When Hf on Ge's site in α-quartz GeO2 [P3121] (charge +1, spin 1/2, about C1 symmetry, nucleus: Ge with 4 O at 1.71 to 1.85 Å, 1.85 Å from the atom with the most spin) is calculated with PBEsol on HSE06 geometries, the quadrupole coupling eQVzz/h of ⁷³Ge is -44.8 MHz and the net spin on the atom (in its Voronoi cell) is -0.007 electrons.